Computed values

TiVB2 (Amm2) by r2SCAN meta-GGA => intensity reflection coefficient at 450 nm 46 %, intensity reflection coefficient at 550 nm 46 %, intensity reflection coefficient at 633 nm 50 %, intensity reflection coefficient at 650 nm 51 %
Sc4Co3Zn (P4/mmm) by r2SCAN meta-GGA => formation energy per atom -0.32 eV atom⁻¹
NaFe2(HPO4)(PO4) (P-1) by r2SCAN+U => electron density-of-states effective mass 0.76 m0, CB effective density of states at 300 K 1.6e+19 cm^-3, energy offset of the next same-spin conduction band 0.21 eV, separation between the spin-up and spin-down conduction band minima 0.13 eV, hole density-of-states effective mass 22 m0, effective valence band density of states (300 K) 2.5e+21 cm^-3
Hf2ZrInC (P4/mmm) by r2SCAN meta-GGA => L* 74, a* value 1, b* (CIELAB color) -11, C* 11